First-principles data

Task: estimate the HISS result for SnGe8C (space group R3m).
Answer: density of states within about 0.2 eV of the Fermi level 0.050 states/eV per atom

Task: estimate the rVV10 result for SnSiC (space group P-3m1) (-1.5% uniaxial strain along [1-100]).
Answer: density of states within about 0.2 eV of the Fermi level 0.110 states/eV per atom

Task: estimate the MS-PBEl result for ordered PtS0.5Se1.5 (space group Cm) (at 4 GPa).
Answer: density of states within about 0.2 eV of the Fermi level 0.177 states/eV per atom

Task: estimate the DFT-HSE06 result for delta-Ni2Al3 (+1.5% shear strain between [0001] and [11-20]).
Answer: density of states within about 0.2 eV of the Fermi level 0.206 states/eV per atom, energy relative to the unstrained cell 0.944 meV/atom and shear stress 1.521 GPa